DFT results

| compound | symmetry | case | theory | remark | result |
|---|---|---|---|---|---|
| (10-10)-oriented hexagonal La<sub>3</sub>Au<sub>2</sub>Ag<sub>3</sub> surface | P-62m | 19.3 Å film | optPBE-vdW | doubtful | density of states within about 0.2 eV of the Fermi level 0.826 states/eV per atom |
| (100)-oriented tetragonal MoPt<sub>4</sub> surface | I4/m | 9.3 Å film | r2SCAN+SOC | - | density of states within about 0.2 eV of the Fermi level 0.861 states/eV per atom |
| Ca2PdAu | Fm-3m | (110) surface, 12.5 Å film | BEEF-vdW | - | work function 3.07 eV |
| monoclinic Sn2Ge2SeSTe2 | #6 | - | rev-vdW-DF2 | doubtful | electron effective mass 0.25 m_e |
| tetragonal TaV<sub>2</sub>Fe<sub>3</sub> | P4/mmm | neutral missing vanadium atom, 24-atom cell | r2SCAN | - | mean outward shift of the defect site's first shell of neighbours -0.007 Å; largest shift of a host atom 0.120 Å |
| monoclinic Rb<sub>3</sub>NaAu<sub>2</sub>Sb<sub>2</sub> | Pm | - | PET-OMat-S+D3(BJ) (machine-learned potential) | - | volume 33.5 Å³/atom |
| triclinic Sn<sub>2</sub>SiGeS<sub>4</sub>Se<sub>4</sub> | P-1 | - | r2SCAN+D3(BJ) | - | volume 23.0 Å³/atom |
| rhombohedral tungsten diboride | R-3m | Ti at the W position, 7.14% Ti | r2SCAN | - | lattice constant a 3.007 Å; lattice constant c 20.96 Å; mean distance from the doped site to its 10 nearest neighbours 2.329 Å; change in volume per atom -0.095 % |
| Na5NpO6 | C2/m | N substituting for O (site 1 of 2), 1 in 18 | r2SCAN | - | calculated gap between filled and empty levels 0.923 eV |
| orthorhombic ordered In<sub>0.5</sub>Ga<sub>0.5</sub>Se | Imm2 | - | rev-vdW-DF2 | - | electron effective mass 0.07 m_e |
| MgAg2SiS4 | I-42m | (100) surface, 13.7 Å film | MS0 | doubtful: it includes the strain energy of another functional's geometry | surface energy 0.73 J/m2 |
| (001)-oriented monoclinic AgAuTe surface | C2/m | 11.1 Å film | HSE06 | - | density of states within about 0.2 eV of the Fermi level 0.154 states/eV per atom |
| tetragonal Cd<sub>4</sub>AsSe<sub>2</sub>I | I-4 | - | r2SCAN | - | calculated band gap 0.95 eV |
| tetragonal SrNiSn<sub>2</sub>Ge | I4mm | neutral missing Sr atom, 25-atom cell | r2SCAN+rVV10 | - | density of states within about 0.4 eV of the Fermi level 0.382 states/eV per atom |
| tetragonal LaRuFeP<sub>2</sub> | I-4m2 | Hf at the La position, 1 in 5 | PBEsol | - | density of states within about 0.4 eV of the Fermi level 0.534 states/eV per atom |
| (001)-oriented monoclinic Mg<sub>2</sub>Pd<sub>4</sub>Sn<sub>3</sub> surface | C2/m | 9.1 Å film | r2SCAN+SOC | doubtful: it includes the strain energy of another functional's geometry | surface energy 0.83 J/m2 |
| orthorhombic Sr<sub>2</sub>Ag<sub>3</sub>Zn | Fmmm | Hf at the Sr position (next to 8 Ag and 4 Zn), 1 in 12 | PBEsol | - | density of states within about 0.4 eV of the Fermi level 0.570 states/eV per atom |
| monoclinic Hf<sub>2</sub>Zr<sub>6</sub>SiCN<sub>4</sub> | C2 | - | PET-MAD-S 1.6 (machine-learned potential) | - | transverse speed of sound in a polycrystal 3.816 km/s; elastic Debye temperature 508.5 K |
| triclinic Ga<sub>5</sub>Al<sub>2</sub>As<sub>2</sub>Sb<sub>5</sub> | P1 | - | HSE12 | - | calculated widest gap near the Fermi level 1.083 eV; calculated gap between filled and empty levels 1.083 eV |
| La5NiTe2 | Pbam | (100) surface, 4.0 Å film | r2SCAN | - | density of states within about 0.2 eV of the Fermi level 1.496 states/eV per atom |
| YbPdCu4 | F-43m | Ca substituting for Yb, 1 in 4 | r2SCAN | doubtful: the average over energy may be far from the value at the Fermi level itself, and can even change the other way | density of states within about 0.4 eV of the Fermi level 1.703 states/eV per atom |
| SiSbSe3 | R-3 | - | r2SCAN | doubtful: it includes the strain energy of another functional's geometry | formation energy -0.37 eV/atom |
| monoclinic ordered WS<sub>1.5</sub>Te<sub>0.5</sub> | P2/m | freestanding sheet, 1 layer | rVV10 | - | cleavage energy 0.47 J/m2 |
| tetragonal KAg<sub>2</sub>SbSe<sub>4</sub> | I-42m | neutral missing Ag atom, 32-atom cell, from the pure elements | PBEsol | - | formation energy 0.28 eV |